{"compound": "monoclinic Li₂Sn(OH)₆", "space_group": "P2₁/c", "system": "holes", "method": "r2SCAN+SOC", "remark": "The holes are so heavy that they may hop rather than move in bands, which the calculation assumes", "Seebeck coefficient at 900 K (doping 1e+18 per cm³) [μV/K]": 839, "Seebeck coefficient at 900 K (doping 1e+19 per cm³) [μV/K]": 641, "Seebeck coefficient at 900 K (doping 1e+20 per cm³) [μV/K]": 443, "Seebeck coefficient at 900 K (doping 1e+21 per cm³) [μV/K]": 245}
{"compound": "L21 Fe₂NbAl", "system": "holes", "method": "r2SCAN+SOC", "remark": "The undoped crystal's own electrons and holes change the coefficient by 10 μV/K or more up to 10¹⁸ per cm³ at 600 K and up to 10²⁰ at 900 K, and the second set's often at heavier doping and lower temperature too. Those values hang on the gap, and on giving electrons and holes the same relaxation time", "Seebeck coefficient at 900 K (doping 1e+18 per cm³) [μV/K]": 118, "Seebeck coefficient at 900 K (doping 1e+19 per cm³) [μV/K]": 230, "Seebeck coefficient at 900 K (doping 1e+20 per cm³) [μV/K]": 358, "Seebeck coefficient at 900 K (doping 1e+21 per cm³) [μV/K]": 208}
{"compound": "Sr6SeS5", "space_group": "C2/m", "system": "at 300 K", "method": "r2SCAN+rVV10", "lattice thermal conductivity within one 100 nm grain (a) [W/(m K)]": 4.6, "lattice thermal conductivity within one 100 nm grain (b) [W/(m K)]": 4.1, "lattice thermal conductivity within one 100 nm grain (c) [W/(m K)]": 4.7}
{"compound": "tetragonal NbO₂", "space_group": "I4₁/a", "method": "DFT-r2SCAN", "highest polar longitudinal frequency [cm-1]": 738}
{"compound": "triclinic C₁₀H₁₂Br₂CuN₄O₂", "space_group": "P1̄", "method": "r2SCAN+rVV10", "vibrational free energy (50 K) [meV/atom]": 197, "vibrational free energy (100 K) [meV/atom]": 195, "vibrational free energy (200 K) [meV/atom]": 188, "vibrational free energy (298 K) [meV/atom]": 176, "vibrational free energy (600 K) [meV/atom]": 121, "vibrational free energy (1000 K) [meV/atom]": 9}
{"compound": "orthorhombic HgP₂", "space_group": "Pna2₁", "method": "DFT-r2SCAN", "remark": "signs depend on the cell's orientation", "electrons' part of the Pockels coefficient (r23) [pm/V]": 0.14, "electrons' part of the Pockels coefficient (r51) [pm/V]": -0.92, "electrons' part of the Pockels coefficient (r13) [pm/V]": -0.90, "electrons' part of the Pockels coefficient (r33) [pm/V]": 1.22, "electrons' part of the Pockels coefficient (r42) [pm/V]": 0.14}
{"compound": "rhombohedral Ba₃MgPtO₆", "space_group": "R3̄c", "method": "DFT-r2SCAN", "mean on site force constant (Ba) [N/m]": 115, "mean on site force constant (Mg) [N/m]": 125, "mean on site force constant (Pt) [N/m]": 641, "mean on site force constant (O) [N/m]": 156}
{"compound": "tetragonal Cu₂BeSiTe₄", "space_group": "I4̄2m", "method": "r2SCAN+rVV10", "percent change of axes for 1 percent of volume (a)": 0.35, "percent change of axes for 1 percent of volume (c)": 0.31}